DFT results

With r2SCAN, we obtain for LaCu2Zn3 (P6/mmm, #191) a density of 7.61 g/cm³, an energy above competing phases of -36 meV/atom, a cohesive energy of 3.00 eV/atom and a states at Fermi level of 0.47 per eV per atom. Calculations on Hf2NbO6Br (P1, #1) with r2SCAN+rVV10 yield a formation energy of -3.18 eV per atom. Calculations on Cs2SiI6 (Fm-3m) with HSE06 under pressure (with r2SCAN+rVV10's cells and pressures) yield a HSE06 gap's slope with the logarithm of the volume of 3.21 eV and a least direct HSE06 gap's slope with the logarithm of the volume of 3.21 eV. Calculations on IrIn2 (Fddd, #70) with PBE yield a net magnetic moment of 0.00 μB per atom. Calculations on InOF (Cmmm, #65) with r2SCAN yield a density of 6.07 g/cm³, an energy above competing phases of 70 meV/atom and a cohesive energy of 4.27 eV/atom. Measurements on InOF (Fddd) find a density of 6.6 g/cm³. With r2SCAN+rVV10, we obtain for Y2Te3 (R-3m) a net magnetic moment of 0.00 μB per atom. Calculations on Ba2OIBr (Ima2, #46) with r2SCAN+rVV10 yield a density of 4.96 g/cm³, an energy above competing phases of 10 meV/atom and a cohesive energy of 4.66 eV/atom. Calculations on Ba2MgZn3Bi4 (P-4m2, #115) with PBE yield a density of 7.19 g/cm³, an energy above competing phases of 48 meV/atom, a cohesive energy of 2.30 eV/atom and a states at Fermi level of 0.116 per eV per atom. Calculations on half-Heusler TiIrSb with r2SCAN yield a density of 10.39 g/cm³, an energy above competing phases of -228 meV/atom and a cohesive energy of 5.70 eV/atom. Calculations on Ca3CrN3H (P63/m, #176) with PBE yield a calculated least direct gap of 1.34 eV. Calculations on RbAgNi2F6 (R32, #155) with r2SCAN+U fit to orders, Monte Carlo yield a Néel temperature by the fit to orders of 162 K. With r2SCAN, we obtain for LiGaH4 (P3121, #152) a net magnetic moment of 0.00 μB per atom.